Pd5Ba (space group P6/mmm, no. 191), cesium substitutional on barium, 1 in 6 by DFT (PBEsol) -> average DOS within approximately ±0.4 eV of the Fermi level 0.904 states/eV per atom
Sn2BaF5I (space group Pmma, no. 51), neutral barium monovacancy, 36-atom cell, from the pure elements by optPBE-vdW (remark: doubtful: it includes the strain energy of another functional's geometry) -> E_f 9.4 eV